DFT results

the gas-phase dissociative ionization e⁻ + GeH2Et2 → GeHEt2⁺ + H + 2 e⁻ was studied in ωB97M-V//ωB97X-D3(BJ) (remark: not checked against measurements), where its thermochemical threshold energy at 0 K equals 10.09 eV.